DFT results

According to PBEsol ΔSCF on r2SCAN+rVV10 geometries, a Hf atom (bonded to 3 N and 5 C, and to O and F of the surface) of intact adsorbed HfCp(NMe2)3 on fluorinated monoclinic HfO₂(001) with 7.6 × 10¹⁴ bridging F atoms/cm² (coverage 0.95 × 10¹⁴ cm⁻²) (remark: not checked against measurements; one of several forms of this termination; the surface is metastable, as it has a lower form; less sure for a transition metal in a compound) has a Hf 4f7/2 binding energy shift with respect to Hf coordinated by 3 N and 5 C in gas-phase CpHf(NMe2)3 of 1.54 eV.